Fe5WSi4, (110) thin film, roughly 8 angstroms thick, using the ordered phase's crystallographic axes, outermost iron atoms replaced by cobalt by hybrid DFT (HSE06) → work function 4.86 eV
FeTi2Si2 (P4/mbm), (100) surface, 6.0 Å film by DFT (PBEsol) (remark: doubtful: the cells may be in different spin or electronic states, so their differences needn't come from the stated change) → density of states within about 0.2 eV of the Fermi level 0.932 states/eV per atom